Simulation summary

| formula | theory | remark | result |
|---|---|---|---|
| SrCeN₂(101̄4) deposited on Ba₄As₂O(001) | r²SCAN+rVV10 | - | work of separation 0.58 J/m2; closest atomic contact across the interface 2.70 Å; interface dipole -0.39 eV |
| ZnO(101̄0)/ScB₂ interface | DFT-r2SCAN | - | interface energy per unit area -3.31 J/m2 |
| PrMg(110) deposited on P(010) | r²SCAN+rVV10 | this method failed a lab check: work of separation | work of separation 1.43 J/m2 |
| LaZn(100) deposited on TiNiSn(100) | r²SCAN+rVV10 | - | closest atomic contact across the interface 2.33 Å; interface dipole 0.09 eV |